Q: What does GGA-PBEsol give for Ag₃Zn₄Al₄ (#2)?
A: The density of states N(E) averaged over approximately EF ± 0.4 eV is 0.305 states/eV per atom.